{"compound": "ordered In0.5Al0.5N", "space_group": "Pmc21, no. 26", "method": "DFT (r2SCAN)", "calculated smallest direct gap [eV]": 1.798, "experimental value": "In0.5Al0.5N (alloy, wurtzite, P63mc): optical gap 2.56 eV (film, sputtered on sapphire, degenerate n-type 10^20-10^21 cm-3, Burstein-Moss shifted)"}
{"compound": "C14H12F12I2N2", "space_group": "P-1", "method": "r2SCAN+D3(BJ)", "calculated smallest direct gap [eV]": 4.258}
{"compound": "C2H8Cl2N4S2Zn", "space_group": "P-1, no. 2", "method": "DD-RSH-CAM", "calculated smallest direct gap [eV]": 7.149}
{"compound": "ordered Si0.5Sn0.5", "space_group": "F-43m, no. 216", "system": "(111) plane strained biaxially by -0.75%", "method": "hybrid DFT (HSE06)", "calculated smallest direct gap [eV]": 1.509, "hole mass (harmonic mean over directions) [m_e]": 0.138, "energy relative to the unstrained cell [meV/atom]": 1.539, "mean in-plane stress, positive in tension [GPa]": -1.189}
{"compound": "ordered Mg0.2Zn0.8Se0.4Te0.6", "space_group": "R3m, no. 160", "method": "vdW-DF-C09", "calculated smallest direct gap [eV]": 0.757}
{"compound": "ZrW2Se8", "space_group": "P-3m1", "method": "HSE06+D3(BJ)", "calculated smallest direct gap [eV]": 0.828}
{"compound": "BaAl2HfO6", "space_group": "I-42m, no. 121", "method": "HSE06@PBE", "calculated smallest direct gap [eV]": 5.145}
{"compound": "Ga3B2As5", "space_group": "Imm2", "method": "hybrid DFT (HSE06)", "calculated smallest direct gap [eV]": 1.396}